DFT results

With r²SCAN+rVV10, we obtain for rhombohedral Se4 Y3 (R-3m) a density of states within about 0.2 eV of the Fermi level of 0.254 states/eV per atom, a shear modulus (Hill average) of 20.17 GPa, a Young's modulus (Hill average) of 51.42 GPa, an elastic constant C11 of 95.26 GPa, an elastic constant C12 of 26.13 GPa and an elastic constant C13 of 18.39 GPa.